nitratine (NaNO3) (space group R-3c), -3% biaxial strain in the (0001) plane; DFT-r2SCAN; calculated smallest direct gap 3.914 eV
ordered Sn0.5Si0.5O2 (space group P2_1, monoclinic), +1.8% shear strain between [100] and [010]; HSE06@PBE; calculated band gap 4.2 eV
Nb4W3Mo (space group Pm), -4.5% biaxial strain in the (001) plane, other dimensions held; DFT-r2SCAN; calculated band gap 0.0 eV
2H-SiC (space group P63mc); DFT (LDA); energy relative to the R3m structure 3.39 meV/atom